Computed values

PBEsol gives a sheet of ClFPb an E_vac − E_CBM of 3.85 eV.